Simulation summary

Calculations on (CH3)2NNH2(a) → N(CH3)2(a) + NH2(a) on chlorine-precovered rhodium (111) at 6.0 Cl nm⁻² (in-plane cell area 1.01 nm²) with harmonic transition-state theory on rev-vdW-DF2 (remark: this method missed its lab check on clean surfaces' barriers; the layer rearranges into a higher form than its reference, and a lower one may exist; may be too fast, as any rise to the separated fragments isn't counted) yield a base-10 logarithm of the forward reaction rate constant in s⁻¹ at 200 °C of 6.9, a base-10 logarithm of the forward reaction rate constant in s⁻¹ at 300 °C of 8.2 and a base-10 logarithm of the forward reaction rate constant in s⁻¹ at 400 °C of 9.1.
With harmonic transition-state theory on rev-vdW-DF2, we obtain for the reaction Ir(MeCp)(chd)* → Ir(MeCp)* + chd* on Ir(211) (chd: 1,3-cyclohexadiene) (remark: this method missed its lab check on barriers; an adsorbate's ring lies on the surface, and has nearly left its metal; DFT didn't follow the whole path; an earlier saddle may be higher) a base-10 logarithm of the forward reaction rate constant in s⁻¹ at 200 °C of 7.2, a base-10 logarithm of the forward reaction rate constant in s⁻¹ at 300 °C of 8.2 and a base-10 logarithm of the forward reaction rate constant in s⁻¹ at 400 °C of 8.9.
With harmonic transition-state theory on r2SCAN+rVV10//rev-vdW-DF2, we obtain for the reaction MoO2(acac)2* + O* → MoO2(acac)* + CH3C(O)2CHC(CH3)O* on Mo(111) (acac: acetylacetonate) (remark: the same calculation in rev-vdW-DF2 missed its lab check on barriers; the saddle is only one stage's, and another may be higher; the barrier may be too low, as DFT didn't follow the whole path; DFT didn't follow the whole path) a lg(k_f/s⁻¹) at 200 °C, site-normalised, unit coverages of -2.4, a lg(k_f/s⁻¹) at 300 °C, site-normalised, unit coverages of 0.3 and a lg(k_f/s⁻¹) at 400 °C, site-normalised, unit coverages of 2.1.
With harmonic transition-state theory on rev-vdW-DF2, we obtain for RuCl2(CO)3* dissociation to RuCl(CO)3* + Cl* on Si/Ru(0001) with 11.8 Si atoms/nm² (in-plane cell area 1.02 nm²) (remark: this method missed its lab check on clean surfaces' barriers; the surface itself rearranges; an adsorbed state may be short-lived; it may split as it lands; the layer has a lower arrangement that the search missed; an earlier saddle may be higher; may be too fast, as any rise to the separated fragments isn't counted) a base-10 logarithm of the forward reaction rate constant in s⁻¹ at 200 °C of 11.2, a base-10 logarithm of the forward reaction rate constant in s⁻¹ at 300 °C of 11.5 and a base-10 logarithm of the forward reaction rate constant in s⁻¹ at 400 °C of 11.7.